[DFT (r2SCAN)] Pb₃GeSn₂S₂Se₄ (space group Amm2) (remark: doubtful: the gap is so narrow that the bands may be inverted): hole mass (harmonic mean over directions) = 0.145 m_e
[DFT (PBEsol)] Ga₄SiGe₃P₄ (space group Cm): hole mass (harmonic mean over directions) = 0.174 m_e, shear modulus (Hill average) = 52.33 GPa, Young's modulus (Hill average) = 128.8 GPa, Poisson's ratio (Hill average) = 0.230, Vickers hardness (empirical estimate) = 7.902 GPa
[r²SCAN+D4] Hg2Te2SeS3 (space group Cm): hole mass (harmonic mean over directions) = 0.665 m_e
[r²SCAN+D3(BJ)] AlBiSe₃ (space group R3m): hole mass (harmonic mean over directions) = 0.492 m_e
[TASK] Na2MoF5 (space group P4/mmm) (remark: not the ground state; doubtful): hole mass (harmonic mean over directions) = 2.512 m_e
[GLLB-SC] Hg₂CdZnS₄ (space group I4̄): hole mass (harmonic mean over directions) = 0.256 m_e
[DFT (r2SCAN)] HgMg₂STe₂ (space group Imm2): hole mass (harmonic mean over directions) = 0.372 m_e
[DFT (PBEsol)] AgCuAl2S4 (space group I-42m): hole mass (harmonic mean over directions) = 0.535 m_e, shear modulus (Hill average) = 27.07 GPa, Young's modulus (Hill average) = 73.32 GPa, elastic constant C11 = 107.6 GPa, elastic constant C12 = 75.85 GPa, elastic constant C13 = 70.98 GPa
[DFT (r2SCAN)] Ag₂RbH₂F (space group I4/mmm): hole mass (harmonic mean over directions) = 0.261 m_e
[DFT (LDA)] SnLi₂I₆ (space group R3̄): hole mass (harmonic mean over directions) = 0.406 m_e, shear modulus (Hill average) = 11.14 GPa, Young's modulus (Hill average) = 28.38 GPa, elastic constant C11 = 41.93 GPa, elastic constant C12 = 13.02 GPa
[revTPSS] Bi₄SnSe₇ (space group P3̄m1): hole mass (harmonic mean over directions) = 0.293 m_e
[AM05] ScGaAl2O6 (space group R3m): hole mass (harmonic mean over directions) = 0.901 m_e